* zinc-blende AlSb, cell parameters taken from GaSb: PBE ⟨d_NN⟩ 2.689 Å, mean distance d_avg of the 4 nearest atoms from the Al site 2.689 Å
* V2C in P-3m1, on the lattice of Ta2C: PBE ⟨d_NN⟩ 2.083 Å, mean distance d_avg of the 3 nearest atoms from the V site 2.083 Å
* Ba2ZrPbO6 in P4/mmm, on the lattice of Ba2TiPbO6: PBE ⟨d_NN⟩ 2.241 Å, mean distance d_avg of the 6 nearest atoms from the Zr site 2.063 Å
* NiSi2 in #140, biaxially strained by +2.4% in the (001) plane, cell otherwise fixed: PBEsol ⟨d_NN⟩ 2.443 Å, shortest Ni–X distance (X in the first shell) 2.422 Å, longest center-to-vertex distance in the Ni coordination polyhedron 2.453 Å
* In2Al2GaP5 in C2, on the lattice of In2Al2GaAs5: PBEsol ⟨d_NN⟩ 2.487 Å, mean distance d_avg of the 4 nearest atoms from the P site 2.528 Å
* GaSb2P2As in P3m1, on the lattice of GaAl2P2As: LDA ⟨d_NN⟩ 2.526 Å, mean distance d_avg of the 4 nearest atoms from the Sb site 2.598 Å
* ordered W0.25Mo0.75S2 in #44, strained +3.6% in shear between [100] and [001]: PBE+D3(BJ) ⟨d_NN⟩ 2.387 Å, shortest Mo–X distance (X in the first shell) 2.385 Å, longest center-to-vertex distance in the Mo coordination polyhedron 2.415 Å
* cubic PbZrO3 in Pm-3m: PBE ⟨d_NN⟩ 2.268 Å, lattice parameter a 4.189 Å, mean distance d_avg of the 6 nearest atoms from the Zr site 2.094 Å; vs measured: a = 4.16 Å (cubic perovskite, paraelectric, 523 K)
* K2Na2OCl2 in I4/mmm, on the lattice of K2Na2OBr2: PBEsol ⟨d_NN⟩ 2.491 Å, first-shell ⟨d⟩ at the Cl site 2.749 Å
* TaMoN2 in #156, +1% [0001] uniaxial strain, lateral dimensions fixed: r2SCAN ⟨d_NN⟩ 2.193 Å, shortest Mo–X distance (X in the first shell) 2.148 Å, longest center-to-vertex distance in the Mo coordination polyhedron 2.253 Å
* SrB6 in #221, cell parameters taken from LaB6: r2SCAN ⟨d_NN⟩ 1.879 Å, mean distance d_avg of the 24 nearest atoms from the Sr site 3.054 Å
* SrPbTi2O6 in P4/mmm, on the lattice of SrPbSn2O6: r2SCAN ⟨d_NN⟩ 2.196 Å, mean distance d_avg of the 6 nearest atoms from the Ti site 2.034 Å